Relaxed structures from a DFT study of an N dangling bond (backed by three Ga) near the interface of HfO2 on GaN(0001)

They can include metastable forms and reference structures, such as a clean host or a free molecule. Learned potentials proposed many of the starting structures, and made any amorphous part.

A reaction's end (Ga75H5Hf36N75O73, charge +1), relaxed in r2SCAN:
264
Lattice="11.4785 0 0 -0.4415 11.47 0 0.3635 -0.1144 23.3649" pbc="T T T"
N 6.72 0.425 0.062
N 0.592 1.65 0.128
N 8.922 2.615 0.059
N 5.762 3.404 0.072
N 4.888 6.396 0.134
N 10.273 7.892 0.077
N 1.018 10.262 0.11
N 2.565 4.003 0.155
N 10.958 4.744 0.166
N 8.014 5.645 0.249
N 1.852 7.045 0.194
N 7.02 8.638 0.2
N 4.172 9.351 0.196
N 3.658 0.999 0.318
N 9.343 10.949 0.291
Ga 4.367 4.588 0.748
Ga 0.563 8.432 0.726
Ga 8.835 9.092 0.71
Ga 8.48 0.86 0.777
Ga 5.392 1.644 0.846
Ga 10.699 2.942 0.804
Ga 7.533 3.8 0.78
Ga 1.243 5.281 0.835
Ga 9.831 6.133 0.832
Ga 5.854 10.082 0.834
Ga 2.829 10.61 0.772
Ga 2.256 2.226 0.916
Ga 3.567 7.623 0.923
Ga -0.331 11.439 0.949
Ga 6.64 6.867 0.953
N 8.471 0.771 2.737
N 7.575 3.826 2.748
N 4.445 4.587 2.734
N 0.516 8.408 2.713
N 8.891 9.149 2.709
N 2.739 10.68 2.747
N 5.38 1.549 2.78
N 2.273 2.264 2.837
N 10.675 3.011 2.778
N 1.353 5.33 2.785
N 9.775 6.118 2.781
N 3.584 7.635 2.838
N 5.83 9.982 2.785
N -0.367 11.435 2.845
N 6.669 6.865 2.85
Ga 6.715 0.281 3.418
Ga 3.617 0.989 3.411
Ga 8.902 2.543 3.406
Ga 5.798 3.341 3.394
Ga 2.696 4.071 3.415
Ga 11.077 4.81 3.418
Ga 8.021 5.596 3.434
Ga 4.894 6.344 3.443
Ga 1.799 7.118 3.414
Ga 10.225 7.909 3.39
Ga 7.14 8.677 3.408
Ga 4.066 9.431 3.414
Ga 0.984 10.158 3.417
Ga 9.318 10.924 3.398
Ga 0.502 1.762 3.462
N 5.808 3.311 5.346
N 6.707 0.242 5.359
N 3.607 0.993 5.356
N 0.499 1.765 5.399
N 8.902 2.53 5.367
N 2.707 4.068 5.369
N 11.09 4.821 5.379
N 8.015 5.597 5.382
N 4.915 6.359 5.382
N 1.815 7.118 5.372
N 10.218 7.891 5.356
N 7.137 8.654 5.363
N 4.051 9.411 5.365
N 0.955 10.167 5.37
N 9.332 10.931 5.353
Ga 11.537 -0.029 5.997
Ga 8.467 0.74 6.007
Ga 5.379 1.513 5.968
Ga 2.278 2.271 5.984
Ga 10.66 3.045 6.035
Ga 7.578 3.806 5.995
Ga 4.478 4.575 5.992
Ga 1.376 5.335 6.013
Ga 9.781 6.11 6.015
Ga 6.683 6.877 6.011
Ga 3.585 7.632 6.005
Ga 0.495 8.388 6.019
Ga 8.895 9.156 6.023
Ga 5.815 9.924 6.001
Ga 2.725 10.678 5.996
N 5.388 1.489 7.906
N 2.28 2.265 7.929
N 7.588 3.795 7.946
N 4.49 4.57 7.933
N 5.807 9.908 7.949
N 2.718 10.671 7.941
N 11.536 -0.019 7.951
N 8.471 0.72 7.961
N 10.672 3.045 8.009
N 1.381 5.33 7.981
N 9.777 6.102 7.978
N 6.678 6.875 7.971
N 3.58 7.623 7.966
N 0.485 8.38 7.978
N 8.893 9.155 7.982
Ga 3.622 0.994 8.529
Ga 5.806 3.272 8.525
Ga 2.731 4.045 8.546
Ga 6.696 0.211 8.582
Ga 0.533 1.747 8.597
Ga 8.893 2.498 8.581
Ga 11.095 4.846 8.641
Ga 8.002 5.592 8.581
Ga 4.908 6.352 8.597
Ga 1.819 7.118 8.609
Ga 10.194 7.88 8.649
Ga 7.128 8.66 8.642
Ga 4.048 9.406 8.594
Ga 0.941 10.179 8.561
Ga 9.353 10.925 8.642
N 5.81 3.248 10.449
N 6.705 0.19 10.529
N 3.647 0.991 10.451
N 2.769 4.026 10.484
N 7.976 5.577 10.529
N 0.934 10.187 10.496
N 0.564 1.754 10.578
N 8.893 2.471 10.556
N 4.88 6.347 10.566
N 1.796 7.109 10.598
N 10.181 7.873 10.612
N 7.115 8.669 10.599
N 4.034 9.407 10.551
N 9.376 10.925 10.611
N 11.104 4.852 10.659
Ga 7.544 3.773 11.036
Ga 5.401 1.485 11.137
Ga 2.378 2.253 11.112
Ga 10.671 3.024 11.069
Ga 4.531 4.521 11.126
Ga 1.473 5.266 11.136
Ga 6.669 6.881 11.148
Ga 0.463 8.44 11.118
Ga 2.706 10.704 11.07
Ga 8.44 0.659 11.176
Ga 3.567 7.647 11.186
Ga 11.578 -0.037 11.25
Ga 9.693 6.111 11.298
Ga 5.771 9.934 11.276
Ga 8.875 9.151 11.357
O 5.391 1.27 12.94
O 10.589 2.803 12.929
O 7.494 3.64 12.899
O 2.101 5.256 12.941
H 8.853 9.248 12.909
O 2.501 10.994 12.859
O 2.529 2.333 13.001
O 4.837 4.221 12.954
O 6.41 6.865 12.995
O 0.621 8.624 12.994
O 0.334 0.05 13.131
O 8.302 0.597 13.116
O 9.196 6.229 13.066
O 3.391 7.854 13.078
O 5.637 9.919 13.14
Hf 0.702 1.909 13.939
Hf 8.808 2.461 13.886
Hf 1.535 7.035 13.865
Hf 3.95 0.792 14.118
Hf 6.488 5.078 14.098
Hf 5.136 8.005 14.178
Hf 3.383 4.343 14.345
Hf 1.229 10.175 14.338
O 4.726 6.014 14.634
O 11.419 5.97 14.626
Hf 6.9 11.029 14.643
O 8.835 4.135 15.019
Hf 9.415 6.207 14.998
O 6.832 8.967 14.954
O 1.485 3.407 15.101
O 1.895 0.823 15.172
O 3.09 10.43 15.161
O 10.459 1.837 15.348
O 4.026 2.488 15.417
O 2.407 5.908 15.404
O 5.596 0.361 15.534
O 1.433 8.27 15.465
O 7.78 1.732 15.57
O 7.421 6.38 15.643
O 6.012 4.088 15.79
O -0.125 10.195 15.829
O 8.556 10.681 15.894
O 4.291 8.339 16.116
Hf 0.684 4.907 16.246
O 9.703 7.936 16.25
Hf 10.661 0.18 16.665
Hf 6.013 2.2 16.695
Hf 7.784 8.714 16.662
O 9.965 5.245 16.786
Hf 4.21 10.348 16.834
Hf 2.55 2.113 16.913
Hf 9.291 3.133 16.867
Hf 2.972 7.077 16.993
O 6.265 10.131 17.105
O 2.43 4.213 17.239
Hf 0.02 8.601 17.184
O 4.568 5.792 17.322
Hf 6.59 5.454 17.446
O 11.329 3.587 17.519
O 0.708 6.541 17.457
O 0.876 1.226 17.625
O 7.491 3.45 17.62
O 3.538 0.424 17.71
O 2.062 8.853 17.87
O 9.791 1.468 18.027
O 6.783 7.497 17.989
O 4.33 2.715 18.143
O 10.662 10.26 18.213
O 6.133 0.875 18.334
Hf 10.378 5.694 18.748
O 8.407 5.85 18.718
O 8.225 9.496 18.657
Hf 3.696 4.617 18.825
O 4.463 9.778 18.829
Hf 11.538 2.391 19.116
O 2.974 6.618 19.078
O 10.57 7.701 19.089
Hf 6.409 10.507 19.136
O 5.769 4.787 19.26
O 1.926 3.174 19.455
Hf 4.371 1.021 19.62
O 10.089 3.845 19.596
Hf 2.907 8.814 19.702
Hf 7.895 7.537 19.776
Hf 9.628 10.408 19.927
O 8.401 0.142 20.4
O 2.519 10.64 20.413
O 11.332 0.655 20.477
O 6.481 8.916 20.481
O 5.772 -0.009 20.732
O 5.533 2.429 20.723
O 1.431 7.914 20.914
O 3.812 4.644 20.987
O 9.919 6.006 20.997
O 9.09 8.728 20.993
H 11.123 1.391 21.144
O 1.196 5.196 21.118
O 4.061 7.835 21.083
O 11.251 9.864 21.116
O 2.841 1.504 21.152
O 7.906 3.426 21.231
Hf 6.072 4.36 21.168
O 6.859 6.413 21.182
O 11.47 2.827 21.32
Hf 10.911 7.804 21.282
Hf 7.125 1.306 21.475
Hf 2.663 6.397 21.53
Hf 1.978 3.342 21.559
Hf 9.889 4.04 21.639
Hf 1.147 11.272 21.636
Hf 5.78 8.017 22.089
H 8.231 5.794 22.633
H 9.784 10.842 22.642
H 3.994 0.999 22.667

A reaction's end (Ga75H5Hf36N75O73, charge +1), relaxed in HSE06:
264
Lattice="11.4785 0 0 -0.4415 11.47 0 0.3635 -0.1144 23.3649" pbc="T T T"
N 5.835 3.361 0.028
N 6.673 0.337 0.138
N 2.573 3.944 0.11
N 1.817 7.007 0.144
N 10.232 7.854 0.123
N 0.97 10.244 0.121
N 0.55 1.57 0.199
N 10.95 4.708 0.181
N 4.873 6.385 0.155
N 6.973 8.618 0.235
N 4.13 9.316 0.243
N 8.894 2.471 0.307
N 3.661 0.965 0.37
N 7.994 5.64 0.355
N 9.301 10.882 0.378
Ga 4.391 4.556 0.681
Ga 0.544 8.417 0.73
Ga 10.742 2.892 0.846
Ga 7.535 3.809 0.84
Ga 1.27 5.244 0.806
Ga 8.79 9.04 0.775
Ga 2.768 10.581 0.779
Ga 8.414 0.69 0.918
Ga 5.383 1.616 0.892
Ga 2.237 2.18 0.912
Ga 9.813 6.102 0.888
Ga 3.519 7.578 0.922
Ga 5.794 10.01 0.908
Ga 6.61 6.855 0.979
Ga -0.356 11.355 1.006
N 4.446 4.546 2.7
N 0.501 8.373 2.725
N 8.443 0.718 2.833
N 5.371 1.525 2.813
N 2.254 2.237 2.839
N 10.66 2.979 2.797
N 7.57 3.791 2.788
N 1.349 5.292 2.765
N 9.774 6.079 2.82
N 3.558 7.594 2.841
N 8.866 9.105 2.762
N 5.804 9.944 2.844
N 2.716 10.648 2.772
N 6.653 6.835 2.88
N -0.392 11.394 2.902
Ga 3.595 0.959 3.42
Ga 8.891 2.509 3.449
Ga 5.785 3.318 3.418
Ga 2.697 4.039 3.403
Ga 11.083 4.776 3.436
Ga 4.874 6.307 3.44
Ga 1.781 7.08 3.421
Ga 10.218 7.875 3.418
Ga 4.031 9.39 3.434
Ga 0.97 10.121 3.443
Ga 6.677 0.241 3.478
Ga 0.493 1.725 3.48
Ga 8.009 5.572 3.462
Ga 7.115 8.638 3.456
Ga 9.306 10.874 3.46
N 6.689 0.22 5.404
N 3.596 0.973 5.366
N 0.49 1.745 5.414
N 8.894 2.508 5.398
N 5.799 3.294 5.364
N 2.703 4.049 5.362
N 11.087 4.797 5.391
N 8.008 5.576 5.404
N 4.902 6.334 5.385
N 1.802 7.092 5.378
N 10.211 7.868 5.378
N 7.124 8.63 5.4
N 4.036 9.385 5.383
N 0.946 10.141 5.393
N 9.32 10.904 5.4
Ga 8.455 0.718 6.036
Ga 5.362 1.498 5.988
Ga 2.271 2.255 5.988
Ga 7.568 3.789 6.015
Ga 4.468 4.557 6.003
Ga 1.374 5.312 6.02
Ga 9.777 6.087 6.03
Ga 6.669 6.851 6.028
Ga 3.573 7.607 6.013
Ga 0.489 8.365 6.036
Ga 5.796 9.899 6.025
Ga 2.714 10.658 6.008
Ga 11.091 11.42 6.016
Ga 10.655 3.025 6.053
Ga 8.886 9.128 6.052
N 5.382 1.485 7.92
N 2.278 2.26 7.931
N 4.485 4.561 7.941
N 2.714 10.663 7.95
N 11.534 -0.028 7.963
N 8.464 0.711 7.982
N 10.667 3.038 8.02
N 7.582 3.788 7.961
N 1.379 5.321 7.983
N 9.776 6.091 7.988
N 6.673 6.862 7.984
N 3.575 7.613 7.972
N 0.483 8.371 7.99
N 8.889 9.142 8.002
N 5.799 9.899 7.967
Ga 3.617 0.987 8.533
Ga 5.801 3.265 8.54
Ga 6.687 0.204 8.593
Ga 0.531 1.741 8.596
Ga 8.887 2.492 8.591
Ga 2.727 4.039 8.552
Ga 11.096 4.84 8.649
Ga 8.002 5.585 8.593
Ga 4.902 6.344 8.603
Ga 1.817 7.109 8.616
Ga 7.122 8.651 8.648
Ga 4.04 9.397 8.603
Ga 0.939 10.172 8.57
Ga 10.193 7.87 8.66
Ga 9.351 10.917 8.65
N 3.648 0.994 10.45
N 6.7 0.194 10.536
N 5.811 3.25 10.461
N 2.769 4.032 10.487
N 7.983 5.581 10.541
N 0.936 10.193 10.502
N 0.565 1.763 10.566
N 8.89 2.475 10.56
N 4.881 6.35 10.566
N 1.8 7.114 10.597
N 10.187 7.874 10.617
N 7.116 8.674 10.598
N 4.032 9.41 10.556
N 9.378 10.93 10.612
N 11.111 4.858 10.659
Ga 7.545 3.777 11.045
Ga 5.396 1.486 11.149
Ga 2.378 2.254 11.098
Ga 10.671 3.03 11.056
Ga 4.53 4.525 11.127
Ga 1.48 5.277 11.146
Ga 6.669 6.888 11.14
Ga 0.469 8.445 11.119
Ga 2.708 10.712 11.079
Ga 11.58 -0.022 11.242
Ga 8.439 0.66 11.17
Ga 3.569 7.65 11.189
Ga 9.703 6.115 11.304
Ga 5.771 9.937 11.273
Ga 8.879 9.154 11.35
O 10.592 2.825 12.908
O 7.519 3.679 12.91
O 2.126 5.301 12.942
H 8.862 9.249 12.905
O 2.514 11.028 12.863
O 5.374 1.292 12.952
O 2.534 2.341 12.98
O 4.85 4.258 12.952
O 6.431 6.896 12.984
O 0.643 8.639 12.991
O 0.35 0.107 13.11
O 8.301 0.607 13.099
O 9.254 6.24 13.085
O 3.411 7.876 13.074
O 5.649 9.934 13.138
Hf 0.714 1.976 13.924
Hf 8.817 2.461 13.877
Hf 1.567 7.068 13.887
Hf 3.912 0.877 14.135
Hf 6.506 5.123 14.078
Hf 5.156 8.046 14.174
Hf 1.217 10.224 14.301
Hf 3.419 4.399 14.356
O 4.765 6.06 14.639
Hf 6.877 11.071 14.632
O 0.001 5.986 14.662
O 8.946 4.124 15.024
Hf 9.486 6.163 15.002
O 6.839 8.989 14.963
O 1.562 3.491 15.065
O 1.832 0.887 15.175
O 3.036 10.535 15.178
O 10.438 1.833 15.295
O 2.459 5.969 15.431
O 5.57 0.426 15.525
O 7.77 1.733 15.519
O 3.981 2.555 15.457
O 1.466 8.317 15.47
O 7.491 6.33 15.6
O 11.296 10.178 15.741
O 6.032 4.124 15.774
O 8.533 10.714 15.87
O 4.265 8.433 16.074
Hf 0.761 4.931 16.3
O 9.708 7.886 16.291
Hf 10.719 0.197 16.622
Hf 7.844 8.831 16.645
Hf 6.045 2.264 16.666
Hf 9.424 3.14 16.842
O 10.129 5.15 16.842
Hf 4.172 10.439 16.817
Hf 2.409 2.228 16.961
Hf 2.982 7.186 16.999
O 6.217 10.187 17.075
Hf 0.02 8.667 17.165
O 0.151 3.28 17.253
O 2.485 4.374 17.341
O 4.681 5.954 17.336
Hf 6.701 5.505 17.404
O 0.691 6.611 17.483
O 0.906 0.998 17.607
O 7.593 3.495 17.567
O 3.552 0.582 17.693
O 6.829 7.56 17.909
O 2.033 8.919 17.873
O 9.827 1.491 18.026
O 4.519 2.892 18.101
O 10.53 10.256 18.112
O 6.092 0.903 18.343
O 8.437 5.947 18.708
Hf 10.403 5.964 18.714
O 8.13 9.574 18.662
Hf 3.893 4.776 18.765
O 4.389 9.79 18.784
Hf 11.595 2.233 19.084
O 2.985 6.705 19.084
O 10.606 7.931 19.079
Hf 6.308 10.52 19.095
O 2.21 2.687 19.267
O 5.935 4.894 19.287
O 10.547 4.039 19.409
Hf 4.322 1.3 19.488
Hf 2.828 8.945 19.733
Hf 7.797 7.638 19.751
Hf 9.607 10.494 19.891
O 11.37 0.563 20.23
O 8.281 0.118 20.422
O 2.212 10.668 20.382
O 6.35 8.926 20.471
O 5.564 -0.002 20.71
O 5.779 2.527 20.661
O 3.672 4.708 20.853
O 10.029 6.159 20.88
O 1.311 7.922 20.855
O 8.991 8.778 20.952
Hf 6.565 4.355 21.116
O 1.071 5.123 21.145
O 0.288 2.736 21.223
O 6.897 6.471 21.228
O 3.942 7.913 21.166
O 3.028 1.484 21.317
O 8.411 3.727 21.328
Hf 10.827 7.979 21.345
O 11.045 9.982 21.338
Hf 2.227 3.317 21.42
Hf 2.548 6.442 21.411
Hf 6.93 1.066 21.515
Hf 10.517 4.304 21.463
Hf 1.379 0.013 21.602
Hf 5.714 7.999 22.113
H 3.955 0.951 22.717
H 9.212 2.334 22.656
H 8.313 5.69 22.716
H 9.748 10.765 22.732

A reaction's end (Ga75H5Hf36N75O73, charge +1), relaxed in HSE06:
264
Lattice="11.4785 0 0 -0.4415 11.47 0 0.3635 -0.1144 23.3649" pbc="T T T"
N 6.721 0.436 0.079
N 8.928 2.622 0.081
N 5.765 3.411 0.086
N 10.27 7.9 0.094
N 1.017 10.268 0.129
N 0.593 1.653 0.155
N 2.568 4.008 0.167
N 10.956 4.749 0.183
N 4.888 6.41 0.151
N 1.852 7.05 0.212
N 7.016 8.647 0.216
N 4.172 9.359 0.219
N 3.659 1.005 0.339
N 8.012 5.654 0.266
N 9.344 10.956 0.314
Ga 0.561 8.437 0.741
Ga 8.834 9.1 0.729
Ga 8.482 0.867 0.796
Ga 10.704 2.947 0.824
Ga 7.535 3.808 0.791
Ga 4.37 4.597 0.758
Ga 1.244 5.284 0.845
Ga 9.829 6.14 0.845
Ga 2.828 10.618 0.791
Ga 5.392 1.652 0.862
Ga 2.257 2.232 0.933
Ga 3.566 7.632 0.94
Ga 5.853 10.091 0.851
Ga 6.64 6.875 0.968
Ga -0.331 11.443 0.97
N 4.446 4.595 2.744
N 0.516 8.415 2.727
N 8.89 9.157 2.724
N 8.471 0.779 2.753
N 5.38 1.558 2.794
N 10.676 3.019 2.793
N 7.575 3.834 2.76
N 1.353 5.337 2.796
N 9.775 6.126 2.793
N 5.831 9.992 2.799
N 2.739 10.688 2.764
N 2.274 2.273 2.852
N 6.669 6.874 2.864
N 3.584 7.643 2.853
N -0.366 11.442 2.864
Ga 6.714 0.29 3.43
Ga 3.618 0.998 3.423
Ga 8.902 2.552 3.417
Ga 5.798 3.35 3.404
Ga 2.697 4.08 3.424
Ga 11.078 4.818 3.428
Ga 8.021 5.604 3.444
Ga 1.798 7.124 3.424
Ga 10.225 7.916 3.4
Ga 7.139 8.685 3.42
Ga 4.066 9.439 3.426
Ga 0.984 10.165 3.43
Ga 9.318 10.933 3.411
Ga 0.503 1.769 3.474
Ga 4.895 6.353 3.453
N 6.707 0.252 5.37
N 3.608 1.002 5.367
N 0.5 1.774 5.409
N 8.902 2.54 5.378
N 5.808 3.321 5.356
N 2.708 4.077 5.378
N 11.09 4.83 5.388
N 8.015 5.605 5.391
N 4.915 6.367 5.391
N 1.815 7.126 5.381
N 10.219 7.9 5.364
N 7.137 8.663 5.373
N 4.052 9.42 5.375
N 0.957 10.175 5.381
N 9.332 10.94 5.364
Ga 11.538 -0.02 6.003
Ga 8.468 0.75 6.014
Ga 5.379 1.523 5.976
Ga 2.279 2.28 5.99
Ga 10.66 3.054 6.042
Ga 7.578 3.816 6.002
Ga 4.479 4.584 5.999
Ga 1.377 5.344 6.019
Ga 9.782 6.119 6.021
Ga 6.684 6.885 6.017
Ga 3.585 7.641 6.011
Ga 0.496 8.397 6.025
Ga 8.895 9.165 6.029
Ga 5.815 9.934 6.008
Ga 2.725 10.687 6.004
N 5.388 1.5 7.913
N 2.281 2.275 7.934
N 4.491 4.58 7.939
N 2.719 10.681 7.948
N 11.538 -0.009 7.955
N 8.471 0.73 7.967
N 10.672 3.054 8.015
N 7.588 3.805 7.952
N 1.381 5.34 7.985
N 9.777 6.112 7.982
N 6.679 6.884 7.976
N 3.581 7.634 7.971
N 0.487 8.391 7.982
N 8.893 9.165 7.986
N 5.807 9.918 7.955
Ga 3.623 1.005 8.533
Ga 5.808 3.282 8.531
Ga 2.731 4.055 8.547
Ga 6.696 0.221 8.584
Ga 0.534 1.757 8.597
Ga 8.893 2.51 8.585
Ga 11.095 4.856 8.642
Ga 8.003 5.602 8.585
Ga 4.909 6.362 8.598
Ga 1.82 7.129 8.61
Ga 10.196 7.891 8.649
Ga 7.128 8.669 8.641
Ga 4.048 9.416 8.597
Ga 0.942 10.19 8.564
Ga 9.355 10.936 8.642
N 6.705 0.2 10.529
N 3.646 1.004 10.455
N 5.812 3.258 10.454
N 2.767 4.038 10.484
N 7.977 5.588 10.533
N 0.936 10.199 10.498
N 0.565 1.766 10.576
N 8.892 2.483 10.559
N 4.88 6.358 10.565
N 1.797 7.121 10.595
N 10.186 7.884 10.609
N 7.115 8.677 10.596
N 4.033 9.418 10.554
N 9.379 10.938 10.608
N 11.104 4.861 10.655
Ga 7.545 3.785 11.042
Ga 5.401 1.493 11.139
Ga 2.376 2.265 11.111
Ga 10.672 3.033 11.065
Ga 4.529 4.531 11.118
Ga 1.471 5.28 11.129
Ga 6.668 6.892 11.147
Ga 0.467 8.452 11.117
Ga 2.707 10.717 11.074
Ga 11.581 -0.024 11.248
Ga 8.441 0.669 11.169
Ga 3.567 7.657 11.185
Ga 9.697 6.124 11.295
Ga 8.878 9.162 11.344
Ga 5.773 9.942 11.271
O 5.386 1.27 12.94
O 10.593 2.797 12.921
O 7.498 3.662 12.908
O 4.817 4.231 12.948
O 2.079 5.273 12.94
H 8.853 9.261 12.9
O 2.501 11.007 12.864
O 2.52 2.355 13.002
O 6.405 6.873 12.994
O 0.634 8.634 12.994
O 0.34 0.064 13.129
O 8.305 0.607 13.107
O 9.227 6.248 13.065
O 3.395 7.859 13.077
O 5.651 9.92 13.137
Hf 0.7 1.918 13.944
Hf 8.811 2.47 13.88
Hf 1.535 7.048 13.876
Hf 3.946 0.803 14.124
Hf 6.458 5.087 14.096
Hf 5.138 8.017 14.177
Hf 3.358 4.349 14.33
Hf 1.228 10.192 14.339
O 4.713 6.022 14.63
O 11.425 5.989 14.648
Hf 6.897 11.044 14.625
O 8.901 4.126 15.017
Hf 9.417 6.212 14.996
O 6.824 8.985 14.97
O 1.482 3.416 15.116
O 1.896 0.834 15.169
O 3.088 10.452 15.165
O 10.462 1.836 15.346
O 4.018 2.499 15.418
O 2.404 5.913 15.409
O 5.599 0.368 15.535
O 1.431 8.285 15.47
O 7.776 1.742 15.552
O 7.42 6.343 15.615
O 6.011 4.09 15.792
O -0.126 10.202 15.833
O 8.547 10.702 15.899
O 4.283 8.355 16.112
Hf 0.687 4.924 16.261
O 9.696 7.947 16.25
Hf 10.675 0.192 16.673
Hf 6.023 2.21 16.693
Hf 7.8 8.772 16.669
O 9.958 5.263 16.803
Hf 4.208 10.361 16.841
Hf 2.555 2.132 16.919
Hf 9.307 3.146 16.859
Hf 2.977 7.086 16.997
O 6.253 10.139 17.13
Hf 0.018 8.603 17.184
O 2.429 4.229 17.256
O 4.579 5.807 17.332
Hf 6.603 5.46 17.438
O 11.325 3.611 17.537
O 0.713 6.555 17.464
O 0.875 1.244 17.617
O 7.503 3.457 17.605
O 3.538 0.444 17.716
O 2.06 8.85 17.879
O 9.805 1.484 18.027
O 6.821 7.501 17.962
O 4.338 2.73 18.141
O 10.649 10.263 18.215
O 6.125 0.884 18.338
O 8.213 9.514 18.674
Hf 3.711 4.633 18.828
Hf 10.364 5.696 18.767
O 8.398 5.843 18.756
O 4.446 9.797 18.837
Hf 11.542 2.398 19.122
O 2.987 6.631 19.082
O 10.562 7.7 19.097
Hf 6.395 10.518 19.154
O 5.78 4.793 19.257
O 1.947 3.144 19.462
Hf 4.379 1.044 19.616
O 10.107 3.848 19.623
Hf 2.902 8.813 19.712
Hf 7.877 7.552 19.771
Hf 9.624 10.415 19.936
O 8.398 0.147 20.414
O 2.497 10.627 20.424
O 11.338 0.659 20.478
O 6.462 8.913 20.481
O 5.772 0.011 20.736
O 5.548 2.441 20.724
O 1.423 7.9 20.921
O 3.832 4.654 20.99
O 9.953 5.999 21.018
O 9.082 8.727 20.988
H 11.14 1.392 21.146
O 1.226 5.176 21.136
O 4.051 7.847 21.11
O 11.235 9.873 21.138
O 2.856 1.488 21.179
Hf 6.09 4.367 21.162
O 6.856 6.425 21.195
O 11.492 2.821 21.331
O 7.918 3.425 21.254
Hf 10.901 7.814 21.293
Hf 7.128 1.317 21.489
Hf 2.667 6.401 21.548
Hf 2.001 3.337 21.56
Hf 9.914 4.037 21.662
Hf 1.148 11.274 21.65
Hf 5.777 8.022 22.106
H 3.986 1.004 22.69
H 8.231 5.8 22.651
H 9.791 10.845 22.669
